crystal, symmetry, system, method, d_NN(Er–O) at q = -1 [Å], "Er off-site displacement, q = -1 [Å]", d_NN(Er–O) at q = -2 [Å], "Er off-site displacement, q = -2 [Å]"
ferroelectric LiTaO3, R3c, Er on Ta's site, DD-RSH-CAM, 2.14, 0.10, 2.14, 0.01